a fit to the RPA's screening (on r2SCAN's bands) predicts that CdTl2Te2 (space group #14) has a range-separation parameter of the model dielectric function of 1.14 Å⁻¹.
a fit to the RPA's screening (on r2SCAN's bands) predicts that CdZn2Te3 (space group Imm2) has a range-separation parameter of the model dielectric function of 1.16 Å⁻¹.
a fit to the RPA's screening (on r2SCAN's bands) predicts that MgCdZn2S4 (space group Pc) has a range-separation parameter of the model dielectric function of 1.24 Å⁻¹.
a fit to the RPA's screening (on r2SCAN's bands) predicts that ordered Ge0.125Si0.875 (space group #199) has a range-separation parameter of the model dielectric function of 1.22 Å⁻¹.
a fit to the RPA's screening (on r2SCAN's bands) predicts that WIn6O12 (space group #148) has a range-separation parameter of the model dielectric function of 1.40 Å⁻¹.
a fit to the RPA's screening (on r2SCAN's bands) gives thortveitite-type Ca2As2O7 a range-separation parameter of the model dielectric function of 1.37 Å⁻¹.
a fit to the RPA's screening (on r2SCAN's bands) predicts that BiSbS3 (space group #62) has a range-separation parameter of the model dielectric function of 1.23 Å⁻¹.
a fit to the RPA's screening (on r2SCAN's bands) gives InGa3N4 (space group Cm) a range-separation parameter of the model dielectric function of 1.39 Å⁻¹.
a fit to the RPA's screening (on r2SCAN's bands) predicts that Al2Ge2O7 (space group #15) has a range-separation parameter of the model dielectric function of 1.41 Å⁻¹.
a fit to the RPA's screening (on r2SCAN's bands) gives ZnSnN2 (space group P3m1) a range-separation parameter of the model dielectric function of 1.42 Å⁻¹.
a fit to the RPA's screening (on r2SCAN's bands) gives BiGeTe3 (space group #162) a range-separation parameter of the model dielectric function of 1.12 Å⁻¹.
a fit to the RPA's screening (on r2SCAN's bands) predicts that GaBiO3 (space group #54) has a range-separation parameter of the model dielectric function of 1.34 Å⁻¹.
a fit to the RPA's screening (on r2SCAN's bands) gives Ga2MgGeN4 (space group #121) a range-separation parameter of the model dielectric function of 1.40 Å⁻¹.
a fit to the RPA's screening (on r2SCAN's bands) predicts that CdMg2S3 (space group #43) has a range-separation parameter of the model dielectric function of 1.20 Å⁻¹.
a fit to the RPA's screening (on r2SCAN's bands) predicts that Zn2SiO4 (space group #148) has a range-separation parameter of the model dielectric function of 1.36 Å⁻¹.
a fit to the RPA's screening (on r2SCAN's bands) gives AuAgO2 (space group #14) a range-separation parameter of the model dielectric function of 1.37 Å⁻¹.
a fit to the RPA's screening (on r2SCAN's bands) predicts that cuprite Cu2O has a range-separation parameter of the model dielectric function of 1.34 Å⁻¹.
a fit to the RPA's screening (on r2SCAN's bands) gives corundum-type Mg4Ta2O9 (space group P-3c1) a range-separation parameter of the model dielectric function of 1.42 Å⁻¹.
a fit to the RPA's screening (on r2SCAN's bands) gives CaMgS2 (space group R-3m) a range-separation parameter of the model dielectric function of 1.29 Å⁻¹.
a fit to the RPA's screening (on r2SCAN's bands) predicts that ordered Ga0.5Al0.5P (space group #115) has a range-separation parameter of the model dielectric function of 1.23 Å⁻¹.
a fit to the RPA's screening (on r2SCAN's bands) predicts that Bi2Si3O9 (space group #176) has a range-separation parameter of the model dielectric function of 1.34 Å⁻¹.
a fit to the RPA's screening (on r2SCAN's bands) predicts that GaZnSbTe (space group #31) has a range-separation parameter of the model dielectric function of 1.15 Å⁻¹.
a fit to the RPA's screening (on r2SCAN's bands) predicts that BiSmS3 (space group #62) has a range-separation parameter of the model dielectric function of 1.26 Å⁻¹.
a fit to the RPA's screening (on r2SCAN's bands) gives SnInRh3Se2 (space group #166) a range-separation parameter of the model dielectric function of 1.38 Å⁻¹.
a fit to the RPA's screening (on r2SCAN's bands) gives PrSF (space group P4/nmm) a range-separation parameter of the model dielectric function of 1.34 Å⁻¹.
a fit to the RPA's screening (on r2SCAN's bands) predicts that PrAg3Te3 (space group R-3) has a range-separation parameter of the model dielectric function of 1.21 Å⁻¹.
a fit to the RPA's screening (on r2SCAN's bands) gives MgCs4Br6 (space group #167) a range-separation parameter of the model dielectric function of 1.18 Å⁻¹.
a fit to the RPA's screening (on r2SCAN's bands) gives ordered Mg0.8Hg0.2Se (space group #156) a range-separation parameter of the model dielectric function of 1.13 Å⁻¹.
a fit to the RPA's screening (on r2SCAN's bands) predicts that Mg2SeS (space group R-3m) has a range-separation parameter of the model dielectric function of 1.26 Å⁻¹.
a fit to the RPA's screening (on r2SCAN's bands) predicts that Cd2MgTe3 (space group #9) has a range-separation parameter of the model dielectric function of 1.11 Å⁻¹.
a fit to the RPA's screening (on r2SCAN's bands) predicts that double perovskite SmSr2SbO6 has a range-separation parameter of the model dielectric function of 1.40 Å⁻¹.
a fit to the RPA's screening (on r2SCAN's bands) gives InMg2AgS4 (space group #31) a range-separation parameter of the model dielectric function of 1.21 Å⁻¹.